crystal & symmetry & case & method & remark & formation energy per atom [eV atom⁻¹] \\
\hline
2H-WSSe & P63mc & - & DFT (LDA) & - & -0.82 \\
Sc4Sb3AsSe8Te4 & R3m & - & r2SCAN+D3(BJ) & - & -0.90 \\
AgTe$_3$ & Im-3m, cubic & - & PET-OMAD-S (machine-learned potential) & - & -0.02 \\
Co$_2$PdPtSi$_4$ & Pm, monoclinic & - & LAK & doubtful: it includes the strain energy of another functional's geometry & -0.34 \\
BiSbBr6 & C2 & - & DFT-PBE & doubtful: it includes the strain energy of another functional's geometry & -0.79 \\
quasi-skutterudite Ca$_3$Rh$_4$Sn$_{13}$ & - & - & PET-OMAD-S (machine-learned potential) & - & -0.56 \\
NbS$_2$Se$_2$W & P-6m2, hexagonal & - & r2SCAN+rVV10 & doubtful: it includes the strain energy of another functional's geometry & -0.91 \\
GeHf$_2$N$_8$Si$_2$Sn & Pm, monoclinic & - & MACE-MPA-0 (machine-learned potential) & - & -0.79 \\
CdMgO$_6$Zn$_4$ & P3m1, trigonal & - & SevenNet-0 (machine-learned potential) & - & -1.57 \\
LiTi2S4 & Fd-3m & - & DFT-PBE & - & -1.38 \\
Ga$_2$InO$_6$Sc & R3, rhombohedral & - & DFT-PBEsol & - & -2.27 \\
Bi$_2$S$_3$Sb$_2$Te$_3$ & Cm, monoclinic & - & PBE+D3(BJ) & - & -0.26 \\
Ge5C3 & P-43m & - & WC & doubtful: it includes the strain energy of another functional's geometry & 0.61 \\
GeSiO4 & C2 & - & PBE+D3(BJ) & - & -2.18 \\
GeSb$_2$Se$_2$Te$_2$ & R3m, rhombohedral & isolated sheet, 1 layer thick & rev-vdW-DF2 & - & -0.13 \\
La3YZr4O14 & R-3m & - & DFT-r2SCAN & - & -3.86 \\